compound	case	theory	remark	total ionisation cross section σ_ion for 8 eV electrons [Å²]	total ionisation cross section σ_ion for 10 eV electrons [Å²]	total ionisation cross section σ_ion for 12 eV electrons [Å²]	total ionisation cross section σ_ion for 15 eV electrons [Å²]	total ionisation cross section σ_ion for 20 eV electrons [Å²]	total ionisation cross section σ_ion for 30 eV electrons [Å²]
gaseous MoCl3(PMe3)2	name: trichlorobis(trimethylphosphine)molybdenum	binary-encounter-Bethe (BEB) theory on Hartree-Fock orbitals with an ωB97M-V threshold	not checked against measurements; Hartree-Fock's electronic state may differ from DFT's	0.134	0.408	1.66	5.74	14.3	26.5
gaseous Nb(NMe2)2	name: bis(dimethylamido)niobium	binary-encounter-Bethe (BEB) theory on Hartree-Fock orbitals with an ωB97M-V threshold	not checked against measurements; Hartree-Fock's electronic state may differ from DFT's	0.581	1.56	2.83	4.94	9.25	15.5
gaseous Ru(MeCp)(dmpd)	name: (2,4-dimethylpentadienyl)(methylcyclopentadienyl)ruthenium	binary-encounter-Bethe (BEB) theory on Hartree-Fock orbitals with an ωB97M-V threshold	not checked against measurements; Hartree-Fock's electronic state may differ from DFT's	0.308	1.24	3.10	6.35	13.8	24.8
gaseous 1,4-C6H4(NH2)2	name: 1,4-diaminobenzene	binary-encounter-Bethe (BEB) theory on Hartree-Fock orbitals with an ωB97M-V threshold	not checked against measurements	0.232	0.929	1.84	3.38	6.65	11.8
gaseous Rh(acac)2	name: bis(acetylacetonato)rhodium	binary-encounter-Bethe (BEB) theory on Hartree-Fock orbitals with an ωB97M-V threshold	not checked against measurements; Hartree-Fock's electronic state may differ from DFT's	0.0366	0.556	1.39	3.58	9.75	20.0
gaseous In(EtCp)Me2	name: (ethylcyclopentadienyl)dimethylindium	binary-encounter-Bethe (BEB) theory on Hartree-Fock orbitals with an ωB97M-V threshold	not checked against measurements	0.0684	1.01	2.20	4.48	10.1	18.1
gaseous Ru(dmpd)2	name: bis(2,4-dimethylpentadienyl)ruthenium	binary-encounter-Bethe (BEB) theory on Hartree-Fock orbitals with an ωB97M-V threshold	not checked against measurements; Hartree-Fock's electronic state may differ from DFT's	0.283	1.26	3.14	6.65	14.8	27.1
gaseous ZrCpBr	name: bromo(cyclopentadienyl)zirconium	binary-encounter-Bethe (BEB) theory on Hartree-Fock orbitals with an ωB97M-V threshold	not checked against measurements; Hartree-Fock's electronic state may differ from DFT's	0.430	1.12	2.73	5.42	9.69	15.2
gaseous ZnEt(NMe2)	name: (dimethylamido)(ethyl)zinc	binary-encounter-Bethe (BEB) theory on Hartree-Fock orbitals with an ωB97M-V threshold	not checked against measurements	0.105	0.541	1.18	2.61	6.03	11.1
gaseous CoCp(N2)	name: (cyclopentadienyl)(dinitrogen)cobalt	binary-encounter-Bethe (BEB) theory on Hartree-Fock orbitals with an ωB97M-V threshold	not checked against measurements; Hartree-Fock's electronic state may differ from DFT's	0.238	1.00	1.82	3.14	5.95	10.8
gaseous BCl(NMe3)	name: chloro(trimethylamine)boron	binary-encounter-Bethe (BEB) theory on Hartree-Fock orbitals with an ωB97M-V threshold	not checked against measurements	0.467	1.21	1.82	3.17	6.30	11.1
gaseous Ta(NH2)3	name: triamidotantalum	binary-encounter-Bethe (BEB) theory on Hartree-Fock orbitals with an ωB97M-V threshold	not checked against measurements; Hartree-Fock's electronic state may differ from DFT's	1.10	1.99	2.95	4.58	7.26	10.8
gaseous VMe	name: methylvanadium	binary-encounter-Bethe (BEB) theory on Hartree-Fock orbitals with an ωB97M-V threshold	not checked against measurements; Hartree-Fock's electronic state may differ from DFT's	0.342	0.883	1.56	2.66	4.36	6.28
gaseous Ta(NtBu)Cl	name: (tert-butylimido)chlorotantalum	binary-encounter-Bethe (BEB) theory on Hartree-Fock orbitals with an ωB97M-V threshold	not checked against measurements; Hartree-Fock's electronic state may differ from DFT's; spin-contaminated	0.277	0.952	1.83	3.91	8.61	15.0
gaseous InH2	name: indium dihydride	binary-encounter-Bethe (BEB) theory on Hartree-Fock orbitals with an ωB97M-V threshold	not checked against measurements	0.0758	0.467	0.960	1.80	3.05	4.35
gaseous AlH(iPr)	name: hydrido(isopropyl)aluminium	binary-encounter-Bethe (BEB) theory on Hartree-Fock orbitals with an ωB97M-V threshold	not checked against measurements	0.248	0.742	1.39	2.71	5.55	9.31
gaseous Si(NHtBu)	name: (tert-butylamido)silicon	binary-encounter-Bethe (BEB) theory on Hartree-Fock orbitals with an ωB97M-V threshold	not checked against measurements	0.620	1.22	2.02	3.56	7.05	12.0
gaseous Mo(CO)2	name: dicarbonylmolybdenum	binary-encounter-Bethe (BEB) theory on Hartree-Fock orbitals with an ωB97M-V threshold	not checked against measurements; Hartree-Fock's electronic state may differ from DFT's; a ground state's spin is unsure	0.125	0.798	1.72	2.89	4.99	8.22
gaseous RhH(chd)	name: (1,3-cyclohexadiene)hydridorhodium	binary-encounter-Bethe (BEB) theory on Hartree-Fock orbitals with an ωB97M-V threshold	not checked against measurements; Hartree-Fock's electronic state may differ from DFT's	0.163	0.749	1.88	4.10	8.23	14.3
gaseous Ir(acac)(chd)	name: (acetylacetonato)(1,3-cyclohexadiene)iridium	binary-encounter-Bethe (BEB) theory on Hartree-Fock orbitals with an ωB97M-V threshold	not checked against measurements; Hartree-Fock's electronic state may differ from DFT's	0.232	1.05	2.65	5.71	12.5	23.0
gaseous Rh(NMe2)3	name: tris(dimethylamido)rhodium	binary-encounter-Bethe (BEB) theory on Hartree-Fock orbitals with an ωB97M-V threshold	not checked against measurements; Hartree-Fock's electronic state may differ from DFT's	0.287	0.949	2.16	4.49	10.4	19.4
gaseous MnH	name: manganese monohydride	binary-encounter-Bethe (BEB) theory on Hartree-Fock orbitals with an ωB97M-V threshold	not checked against measurements; Hartree-Fock's electronic state may differ from DFT's; a ground state's spin is unsure	0.234	0.713	1.35	2.22	3.24	4.30
gaseous Ga(NEtMe)3	name: tris(ethylmethylamido)gallium	binary-encounter-Bethe (BEB) theory on Hartree-Fock orbitals with an ωB97M-V threshold	not checked against measurements	0.0818	0.677	1.61	4.10	11.0	21.8
gaseous SrCl	name: strontium monochloride	binary-encounter-Bethe (BEB) theory on Hartree-Fock orbitals with an ωB97M-V threshold	not checked against measurements	1.83	2.84	3.82	5.49	7.26	8.70
gaseous GeH2(NCMe)	name: (acetonitrile)dihydridogermanium	binary-encounter-Bethe (BEB) theory on Hartree-Fock orbitals with an ωB97M-V threshold	not checked against measurements	0.132	0.975	1.95	3.30	5.55	8.69
gaseous NbBr4	name: niobium tetrabromide	binary-encounter-Bethe (BEB) theory on Hartree-Fock orbitals with an ωB97M-V threshold	not checked against measurements; its ionization threshold is unsure; Hartree-Fock's electronic state may differ from DFT's	0.0138	0.231	0.571	3.23	8.37	14.3
gaseous GaMe(NMe2)	name: (dimethylamido)(methyl)gallium	binary-encounter-Bethe (BEB) theory on Hartree-Fock orbitals with an ωB97M-V threshold	not checked against measurements	0.114	0.564	1.20	2.38	5.38	9.66
gaseous In(SiH3)	name: (silyl)indium	binary-encounter-Bethe (BEB) theory on Hartree-Fock orbitals with an ωB97M-V threshold	not checked against measurements	0.220	1.05	1.74	3.41	5.63	8.10
gaseous SiCl2(NEt2)	name: dichloro(diethylamido)silicon	binary-encounter-Bethe (BEB) theory on Hartree-Fock orbitals with an ωB97M-V threshold	not checked against measurements	0.0604	0.342	0.744	2.40	7.12	14.1
gaseous GaMe(NiPr2)	name: (diisopropylamido)(methyl)gallium	binary-encounter-Bethe (BEB) theory on Hartree-Fock orbitals with an ωB97M-V threshold	not checked against measurements	0.182	0.663	1.34	3.15	8.38	16.1
gaseous HfO(OH)	name: hydroxooxohafnium	binary-encounter-Bethe (BEB) theory on Hartree-Fock orbitals with an ωB97M-V threshold	not checked against measurements; Hartree-Fock's electronic state may differ from DFT's	0.142	0.581	0.956	1.93	3.57	5.64
gaseous Ti(NEtMe)3	name: tris(ethylmethylamido)titanium	binary-encounter-Bethe (BEB) theory on Hartree-Fock orbitals with an ωB97M-V threshold	not checked against measurements; Hartree-Fock's electronic state may differ from DFT's	0.385	1.05	2.14	4.91	12.1	23.1